Crystal	Space group	Functional	Remark	Formation energy [eV/atom]
AlAcLi₂TeSe₂S	P1, no. 1	r²SCAN	-	-1.6
In₂B₂N₃As	Pmm2, no. 25	LAK	doubtful: it includes the strain energy of another functional's geometry	0.1